Calculated properties

ordered PtSe1.5Te0.5 [P21/m], atomically thin sheet, 3L by MS-B86bl → average DOS within approximately ±0.2 eV of the Fermi level 0.243 states/eV per atom
Rh2Ni(001) [Pmmn], film thickness 15.5 Å by r2SCAN+rVV10 → average DOS within approximately ±0.2 eV of the Fermi level 1.200 states/eV per atom, spin polarization around the Fermi energy -7.98 %, largest atomic spin magnetic moment 0.929 Bohr magnetons
Fe4ZnGa [C2/m] by PBEsol → average DOS within approximately ±0.2 eV of the Fermi level 0.449 states/eV per atom, spin polarization around the Fermi energy 11.44 %, polycrystalline shear modulus in the Voigt-Reuss-Hill approximation 65.62 GPa, aggregate Young's modulus Y (VRH) 175.7 GPa, largest atomic spin magnetic moment 2.262 Bohr magnetons, ν_H 0.339
Ti2FeIn(110) [P4/mmm], film thickness 6.1 Å by r2SCAN → average DOS within approximately ±0.2 eV of the Fermi level 0.972 states/eV per atom
Ti2TaBi [P4/mmm] by r2SCAN → average DOS within approximately ±0.2 eV of the Fermi level 0.763 states/eV per atom, average Fermi velocity 3.346 10⁵ m/s
Mg3Y2Au4(10-10) [P-3m1], film thickness 16.4 Å by LDA (remark: doubtful: the cells may differ in a second way, such as a distortion that only some of them made, so their differences needn't come from the stated change) → average DOS within approximately ±0.2 eV of the Fermi level 0.541 states/eV per atom
TaNb2Ge2(100) [P4/mbm], film thickness 6.8 Å by r2SCAN → average DOS within approximately ±0.2 eV of the Fermi level 0.872 states/eV per atom
W2Cr(101) [I4/mmm], film thickness 11.6 Å by HSE06 → average DOS within approximately ±0.2 eV of the Fermi level 0.471 states/eV per atom
Li2NiIn [F-43m] by r2SCAN → average DOS within approximately ±0.2 eV of the Fermi level 0.450 states/eV per atom, average Fermi velocity 7.049 10⁵ m/s
Pd5SnTe2 [I4/mmm] by TASK → average DOS within approximately ±0.2 eV of the Fermi level 0.343 states/eV per atom
FeAlGe [P4/nmm] by AM05 → average DOS within approximately ±0.2 eV of the Fermi level 0.608 states/eV per atom
ZrGaSe [P4/nmm] by r2SCAN+rVV10 → average DOS within approximately ±0.2 eV of the Fermi level 0.473 states/eV per atom
Zr2Sn(001) [Pnma], film thickness 4.6 Å by PBEsol → average DOS within approximately ±0.2 eV of the Fermi level 1.188 states/eV per atom
VRu3(111) [Pm-3m], film thickness 6.5 Å by PBEsol → average DOS within approximately ±0.2 eV of the Fermi level 1.440 states/eV per atom
Ru4Co, (0001) slab, slab thickness ca. 11 Å, Miller indices {111} in the underlying cubic lattice, Fe substitution at the outermost Ru positions by PBEsol → average DOS within approximately ±0.2 eV of the Fermi level 1.675 states/eV per atom, spin polarization around the Fermi energy -29.04 %, largest atomic spin magnetic moment 2.537 Bohr magnetons
Pd8Zn2As(001) [Immm], film thickness 13.2 Å by r2SCAN+SOC → average DOS within approximately ±0.2 eV of the Fermi level 0.412 states/eV per atom